Simulation summary

Crystal & Space group & Functional & Remark & Calculated band gap Eg [eV] & observed \\
\hline
cubic magnesium hexafluorozirconate & - & DD-r2SCANH with spin-orbit coupling & - & 13.5 & - \\
LuScPt2 & Cmcm & PBE & - & 0.0 & - \\
BiSbI2 & C2/m & HSE06 & - & 1.2 & - \\
Tl2PS3 & P-1 & HSE06 & - & 2.6 & - \\
RbRa2Ta3O10 & Amm2 & HSE06 & - & 3.5 & - \\
Cr(SeO4)F & P4/n & r2SCAN+U & - & 3.0 & - \\
thallium(I) orthovanadate & Pmn2_1 & HSE06 & - & 3.2 & - \\
NiAs-type manganese selenide & P6_3/mmc & HSE06 & - & 2.0 & MnSe (NaCl type, Fm-3m): band gap 2.5 eV \\
RbCuH2 & Fd-3m & HSE06 & - & 3.6 & - \\
Ba2LaMoO6 & C2/m & r2SCAN+U & - & 1.1 & - \\
DyHO & Pnma & TASK & 4f levels left out & 4.3 & - \\
NaCaGaN2 & P2/m & DD-RSH-CAM with spin-orbit coupling & - & 2.0 & - \\